At the r2SCAN+U+rVV10 level, CrRuSbO$_{7}$ in Cc, #9 shows a net magnetic moment μ of 0.20 μ_B/atom. At the DFT-r2SCAN level, Sr3WCr2MnCu2 in P-3m1 shows a net magnetic moment μ of 0.00 μ_B/atom.